First-principles data

r2SCAN+rVV10 gives La6GeSb5 in C2/m, #12 an average volume per atom of 34.0 Å3/atom.